Computed values

DFT-PBEsol gives triclinic Fe3VSc4O12 (P-1) (remark: doubtful) a mixing enthalpy with respect to Pnma ScVO3 and Pnma ScFeO3 of -7.506 meV/atom.